baddeleyite-type HfO2, (010) biaxial strain, ε_∥ = -4.5%, ε_⊥ = 0; WC; CBM effective mass: 1.18 m_e
PbGe3S4 (No. 8); r2SCAN; CBM effective mass: 0.22 m_e
Mg2SnZnO4 (No. 107), at 6 GPa; AM05; CBM effective mass: 0.32 m_e
CdMg4S3Se2 (No. 160); r2SCAN+D4; CBM effective mass: 0.26 m_e
TiO2 (P3121); rSCAN; CBM effective mass: 1.22 m_e; vs experiment: TiO2 (anatase, I41/amd): electron mass = 1 m_e (smallest effective mass, slightly oxygen-deficient)
NASICON-type RbSn2P3O12; PBEsol+D3; CBM effective mass: 0.54 m_e
ordered Sc0.8In0.2N (No. 166), +0.5% [11-20] uniaxial strain; LDA (remark: doubtful); CBM effective mass: 0.35 m_e
HgBr (No. 139), applied [110]–[001] shear of +1.12%; r2SCAN+D3(BJ); CBM effective mass: 0.35 m_e
Al3PAs2 (No. 156); AM05; CBM effective mass: 0.32 m_e
Li2BiNbO6 (R3); PBEsol; CBM effective mass: 0.75 m_e
In6AlP7 (No. 119); LDA; CBM effective mass: 0.08 m_e
Bi2Se3 (No. 62), at 1.5 GPa; r2SCAN+rVV10; CBM effective mass: 0.32 m_e; vs experiment: Bi2Se3 (trigonal, R-3m) at ambient pressure: electron mass = 0.15 m_e (density-of-states)
Sr6GaN5 (No. 193); r2SCAN+D3(BJ); CBM effective mass: 0.33 m_e
WSSe (No. 8), +3% [010] uniaxial strain; vdW-DF-cx; CBM effective mass: 0.51 m_e
Ba3ZrTi2O9 (No. 99), at 5 GPa; PBEsol; CBM effective mass: 0.62 m_e
rock-salt RbH; vdW-DF-cx (remark: doubtful: the differences between the cells may be largely numerical noise or rounding); CBM effective mass: 0.44 m_e
LiAg3O2 (Ibam); PBE; CBM effective mass: 1.39 m_e
K2SnGeCl6 (Pm); MS2; CBM effective mass: 1.74 m_e
Cs2PbSnBr5Cl (No. 38); PBE+D3; CBM effective mass: 0.16 m_e
Cs2LiScCl6 (No. 166); r2SCAN (remark: doubtful); CBM effective mass: 3.12 m_e
Cd2TiSnO6 (No. 146), (0001)-plane biaxial strain: -2%; PBEsol; CBM effective mass: 0.33 m_e
GaTiTaO6 (P42nm), at 7.5 GPa; PBE; CBM effective mass: 1.01 m_e
ordered Ga0.5Al0.5N (No. 31), (001) biaxial strain, ε_∥ = +1.6%, ε_⊥ = 0; PBE; CBM effective mass: 0.23 m_e
LaYAl2S6 (No. 155); vdW-DF-cx; CBM effective mass: 0.78 m_e
Na2LaYO4 (C2/m), -2% uniaxial strain along [100]; PBE; CBM effective mass: 0.45 m_e
Ca2BiTaO6 (No. 87); PBE; CBM effective mass: 0.65 m_e
LiCH3O3 (No. 33), (001)-plane biaxial strain: -0.5%; PBE+D3(BJ) (remark: doubtful); CBM effective mass: 3.04 m_e
ZnSiO3 (No. 44), initial space group Imm2; PBEsol+U; CBM effective mass: 0.35 m_e
Mg2BVO6 (No. 146), -1.5% [11-20] uniaxial strain; PBEsol; CBM effective mass: 2.95 m_e
SnSi5Ge6 (No. 8), +0.5% [010] uniaxial strain; PBEsol (remark: doubtful: the gap is so narrow that the bands may be inverted); CBM effective mass: 0.28 m_e
Ba2ZnN2 (I4/mmm), -3% biaxial strain in the (100) plane, other dimensions held; r2SCAN; CBM effective mass: 0.64 m_e
TlBr (No. 221), same cell size and shape as TlCl; LDA; CBM effective mass: 0.23 m_e; vs experiment: unstrained TlBr (cubic, Pm-3m): electron mass = 0.5 m_e (polaron)